Simulation summary

Within r2SCAN ΔSCF, a pair made of a F-for-O substitution and an O vacancy in cubic O3Sc2 (charge +1, atom: F with 4 Sc at 2.18 to 2.30 Å and 5 O at 2.69 to 2.75 Å, part of the defect) (remark: such values missed their lab check, which had only other elements) is found to have a core-level F 1s binding-energy shift (relative to F on O's site at charge +1) of -0.10 eV, an initial-state part of the F 1s shift (relative to F on O's site at charge +1) of -0.04 eV and a final-state (screening) part of the F 1s shift (relative to F on O's site at charge +1) of -0.06 eV.